With PET-MAD-S 1.6 (machine-learned potential), we obtain for MgCd2ZnS3Te [Pm] a polycrystalline transverse sound velocity of 2.004 km s⁻¹ and an elastic Debye temperature θD of 228.3 K. Calculations on As substituting for O in delafossite AgAlO2 [R-3m] (1 in 14) with HSE06 yield an energy of substitution of 7.24 eV.